Computed values

Q: What does r²SCAN give for a hollandite-type Mn4AgO8(110) slab (terminated by half a plane of Ag, with O beneath)?
A: The Mn magnetic moment (topmost sites, within atomic spheres) is 2.99 μ_B.

Task: estimate the r²SCAN result for a Pt5Pa(100) slab (space group F-43m) (terminated by half a plane of Pt, with 2 Pt beneath).
Answer: surface energy γ 1.85 J m-2

Q: What does HSE06 give for a Sb monovacancy (V_Sb) in BiAg2SbSe4 (space group Imma)?
A: The (0/-1) CTL above the VBM is 0.00 eV, the (0/-1) CTL below the CBM is 0.66 eV, the (-1/-2) CTL above the VBM is 0.00 eV, the (-1/-2) CTL below the CBM is 0.66 eV, the (-2/-3) CTL above the VBM is 0.00 eV and the (-2/-3) CTL below the CBM is 0.66 eV.

Q: What does r2SCAN+U give for a random substitutional alloy of CaxSr1−xV4O9 (x = 0.125) (space group P4/n)?
A: The formation energy from the elements is -2.65 eV atom⁻¹.

Q: What does HSE06 give for substitutional N on the O site (N_O) in W2La2O9 (space group P-1) (site 2i at 0.49 0.15 0.72) (remark: further charges may be stable)?
A: The (+3/+2) CTL above the VBM is 1.64 eV, the (+3/+2) CTL below the CBM is 2.85 eV, the (+2/+1) CTL above the VBM is 1.70 eV, the (+2/+1) CTL below the CBM is 2.79 eV, the (+1/-1) CTL above the VBM is 2.18 eV and the (+1/-1) CTL below the CBM is 2.30 eV.

Task: estimate the r²SCAN result for Ti migration by the vacancy mechanism in GaN (space group P63mc) (wurtzite, on Ga's site, paired with a vacancy of Ga, charge -2).
Answer: energy barrier for migration within the (0 0 1) plane 2.31 eV, peak energy of the highest guest-atom jump 1.29 eV and Em (3D, upper bound) 2.51 eV

Q: What does r2SCAN+rVV10 with HSE06 band edges give for Au vacancy in Au(SeO3)Cl (space group P-1) (site 1a at 0 0 0, in equilibrium with the phases into which the crystal would decompose) (remark: further charges may be stable)?
A: The formation energy with the Fermi level at midgap is 3.80 eV.

Q: What does HSE06 give for the C–H complex (C_O–H_i) in β-Ga2O3 (space group C2/m) (remark: C_O–H_i(+5) may not be converged; the host may rearrange around C_O–H_i(+5))?
A: The complex binding energy ((C_O-H_i)⁺⁵ from C_O⁺⁴ + H_i⁺¹, isolated defects minus complex) is -1.37 eV.

Task: estimate the HSE06 result for a NiLaB3O7(221) slab (space group Cmme) (terminated by 2 O, with B beneath, from the bulk band edges).
Answer: VBM depth below vacuum 7.26 eV

Q: What does r²SCAN give for a SrLiP(10-11) slab (space group P6_3/mmc) (terminated by half a plane of Sr, with Li beneath, from the bulk band edges)?
A: The electron affinity (EA) is 0.70 eV.

Task: estimate the r2SCAN+rVV10 result for SiTe (space group C2).
Answer: theoretical minimum vertical band gap in the presence of SOC 0.81 eV

Task: estimate the HSE06 result for a Ti3Ba4O10(120) slab (space group Fmm2) (terminated by half a plane of O, with BaO, Ti, half a plane of O, BaO, 2 O, Ti, half a plane of O and BaO beneath, from the bulk band edges).
Answer: VBM depth below vacuum 5.96 eV

Task: estimate the r²SCAN result for a FeTaB(10-10) slab (space group P-62m) (terminated by half a plane of Fe, with FeTaB beneath).
Answer: workfunction 4.42 eV

Q: What does r²SCAN give for a CsSbClF3(112) slab (space group I-42m) (Cs-terminated, with 2 Cl beneath and, on the other side, SbF2-terminated, with 2 F beneath)?
A: The mean surface energy γ is 0.17 J m-2 and the average tensile surface stress (τ11 + τ22)/2 is 0.0 N/m.

Q: What does HSE06 give for a vacancy of O next to a vacancy of O in wurtzite BeO (space group P63mc) (remark: v_O–v_O(+4) may not be converged)?
A: The (+4/+2) CTL above the VBM is 2.82 eV and the (+4/+2) CTL below the CBM is 6.75 eV.

Task: estimate the r²SCAN result for the (100) surface of Fe3Al2B2 (space group P2/m) (ending in Al over Fe and FeAlB).
Answer: surface energy γ 2.42 J m-2

Task: estimate the r2SCAN with HSE06 band edges result for Nb on Mo's site in La3Mo4O16F (space group P-1) (site 2i at 0.31 0.09 0.01) (remark: further charges may be stable).
Answer: ZPL (e⁻ capture at q = 0) 3.82 eV, Franck–Condon relaxation energy on electron trapping by the 0 charge state 1.36 eV, mean phonon energy ħω for electron capture at q = 0 52 meV, Huang–Rhys factor S (lower bound, electron capture, q = 0) 26.0, classical electron capture barrier for charge state 0 1.12 eV and free-to-bound emission peak (radiative electron capture, initial q = 0) 2.46 eV

Task: estimate the r2SCAN with HSE06 band edges result for a S monovacancy (V_S) in AcSF (space group P4/nmm) (remark: further charges may be stable).
Answer: (+2/+1) CTL above the VBM 2.46 eV and (+2/+1) CTL below the CBM 0.46 eV

Q: What does r²SCAN give for the (001) surface of DyCoIn5 (space group P4/mmm) (ending in 2 In over Co)?
A: The workfunction is 4.02 eV.

Q: What does r²SCAN give for a neutral H monovacancy (V_H) in cubic SmH2 (H-rich)?
A: The defect formation enthalpy ΔHf is 1.57 eV.

Q: What does r2SCAN+rVV10 give for the (100) surface of Sn2OF2 (space group C2/m) (ending in Sn over 2 F)?
A: The surface energy γ is 0.27 J m-2.

Q: What does r2SCAN+U give for the (102) surface of BaV3O8 (space group P-1) (ending in half a plane of O over O)?
A: The Δz of surface O (positive away from the slab center) is 0.09 Å.

Task: estimate the r2SCAN+rVV10 result for a C18H20Cu2I2N2O4S2(10-1) slab (space group P-1) (terminated by OH (out of O2H), with O (out of O2H) and H beneath, from the bulk band edges).
Answer: VBM depth below vacuum 4.97 eV

Task: estimate the r2SCAN with HSE06 band edges result for Zn on In's site in Mg2InSbN4 (space group Pmn21) (in equilibrium with the phases into which the crystal would decompose).
Answer: formation energy with the Fermi level at midgap 1.50 eV

Task: estimate the r2SCAN+rVV10 with HSE06 band edges result for interstitial Se (Se_i) in Sb2Se3 (space group C2/m) (in the growth that favours it most).
Answer: defect formation energy at the valence band maximum (q = +2) 1.26 eV, defect formation energy at the valence band maximum (q = 0) 1.11 eV and defect formation energy at the valence band maximum (q = -2) 3.44 eV

Task: estimate the r2SCAN+rVV10 result for an ordered In0.5Al0.5Sb(001) slab (space group P-4m2) (terminated by half a plane of In, with Sb beneath).
Answer: Δz of surface In (positive away from the slab center) -1.38 Å

Q: What does r²SCAN give for the (331) surface of FeN (space group F-43m) (ending in Fe over N)?
A: The workfunction is 4.11 eV.

Task: estimate the HSE06 result for H in an interstitial position (H_i) in Ga4HgP4Se (space group R3m).
Answer: (+1/-1) CTL above the VBM 1.25 eV and (+1/-1) CTL below the CBM 0.38 eV

Q: What does r2SCAN with HSE06 band edges give for substitutional Ce on the In site (Ce_In) in cubic In2O3 (site 24d at 0.28 0 0.25, in the growth that favours it most) (remark: further charges may be stable)?
A: The defect formation energy at the valence band maximum (q = +1) is -1.99 eV and the defect formation energy at the valence band maximum (q = 0) is 0.07 eV.

Q: What does r2SCAN with HSE06 band edges give for a S monovacancy (V_S) in AlZnAsS (space group R3m) (in the growth that favours it most) (remark: further charges may be stable)?
A: The formation energy with the Fermi level at midgap is 2.17 eV.

Q: What does r²SCAN give for the (010) face of gudmundite (FeSbS) (SbS-terminated, with Fe beneath)?
A: The E − E_VBM of occupied surface states is 0.29 eV, the depth of empty surface states below the conduction band minimum is 0.35 eV and the mean tensile surface stress (τ11 + τ22)/2 is 0.6 N/m.

Q: What does r2SCAN with HSE06 band edges give for an O monovacancy (V_O) in WSr3O6 (space group R-3) (site 18f at 0.03 0.18 0.41) (remark: further charges may be stable)?
A: The (+2/+1) CTL above the VBM is 3.35 eV, the (+2/+1) CTL below the CBM is 1.38 eV, the (+1/0) CTL above the VBM is 4.06 eV and the (+1/0) CTL below the CBM is 0.67 eV.